Simulation summary

CaTl$_2$Cs$_2$Cl$_6$ (C2/m) / r2SCAN+rVV10 / average Bader volume per Cs atom: 37.6 Å³ / average Bader volume per Tl atom: 33.4 Å³ / average Bader volume per Ca atom: 13.2 Å³ / average Bader volume per Cl atom: 34.7 Å³
NaSbBr4 (C2/c) / r2SCAN+rVV10 / average Bader volume per Na atom: 9.8 Å³ / average Bader volume per Sb atom: 21.4 Å³ / average Bader volume per Br atom: 39.5 Å³
CuCaP (I4$_1$md) / r2SCAN meta-GGA / average Bader volume per Ca atom: 13.3 Å³ / average Bader volume per Cu atom: 16.8 Å³ / average Bader volume per P atom: 25.2 Å³
Cu4Te2SeS (I-42m) / r2SCAN meta-GGA / average Bader volume per Cu atom: 14.7 Å³ / average Bader volume per Te atom: 31.9 Å³ / average Bader volume per Se atom: 26.5 Å³ / average Bader volume per S atom: 23.0 Å³
Ca2MgRh2In3 (Cm) / r2SCAN meta-GGA / average Bader volume per Ca atom: 14.6 Å³ / average Bader volume per Mg atom: 8.8 Å³ / average Bader volume per Rh atom: 28.8 Å³ / average Bader volume per In atom: 27.2 Å³
RbTl2WF6 (C2/m) / r2SCAN+U / average Bader volume per Rb atom: 25.3 Å³ / average Bader volume per Tl atom: 31.0 Å³ / average Bader volume per W atom: 13.8 Å³ / average Bader volume per F atom: 15.6 Å³
Rh$_3$ScB$_2$ (P6/mmm) / r2SCAN meta-GGA / average Bader volume per Sc atom: 11.7 Å³ / average Bader volume per Rh atom: 16.3 Å³ / average Bader volume per B atom: 7.3 Å³
UPaRb$_2$Te$_4$ (P2/m) / r2SCAN+rVV10 / average Bader volume per Rb atom: 29.5 Å³ / average Bader volume per Pa atom: 24.8 Å³ / average Bader volume per U atom: 24.8 Å³ / average Bader volume per Te atom: 48.2 Å³
C$_{15}$H$_{14}$O$_4$S (P$\bar{1}$) / r2SCAN+rVV10 / average Bader volume per C atom: 10.2 Å³ / average Bader volume per H atom: 6.2 Å³ / average Bader volume per O atom: 17.2 Å³ / average Bader volume per S atom: 6.8 Å³
AlRbSi (P4/nmm) / r2SCAN meta-GGA / average Bader volume per Rb atom: 30.6 Å³ / average Bader volume per Al atom: 9.8 Å³ / average Bader volume per Si atom: 41.0 Å³
Ga$_2$Ag$_5$Sr (Immm) / r2SCAN meta-GGA / average Bader volume per Sr atom: 19.9 Å³ / average Bader volume per Ag atom: 21.4 Å³ / average Bader volume per Ga atom: 18.2 Å³
β1-ZnNi (P4/mmm) / r2SCAN meta-GGA / average Bader volume per Ni atom: 12.0 Å³ / average Bader volume per Zn atom: 11.1 Å³
DyAsS (Pnma) / r2SCAN meta-GGA / average Bader volume per Dy atom: 15.3 Å³ / average Bader volume per As atom: 22.2 Å³ / average Bader volume per S atom: 24.5 Å³
Sc2CuSi (Amm2) / r2SCAN meta-GGA / average Bader volume per Sc atom: 12.0 Å³ / average Bader volume per Cu atom: 23.1 Å³ / average Bader volume per Si atom: 26.0 Å³
Zn$_3$IrNi$_4$ (Pmma) / r2SCAN meta-GGA / average Bader volume per Ni atom: 11.3 Å³ / average Bader volume per Ir atom: 17.0 Å³ / average Bader volume per Zn atom: 10.9 Å³
CsLiTl2Br8 (R32) / r2SCAN+rVV10 / average Bader volume per Cs atom: 39.5 Å³ / average Bader volume per Li atom: 4.5 Å³ / average Bader volume per Tl atom: 24.3 Å³ / average Bader volume per Br atom: 38.9 Å³